Simulation summary

S vacancy with added F near the interface of h-BN on monolayer MoS<sub>2</sub>, 1.5 Å from interface 1, on the MoS<sub>2</sub> monolayer side / r2SCAN+rVV10 (remark: one site in one model; one charge is only metastable; includes a wider rearrangement of the stack; the same calculation in HSE06 missed its lab check) / E(0/-1) − E<sub>v</sub>, 1L-MoS<sub>2</sub>: 1.81 eV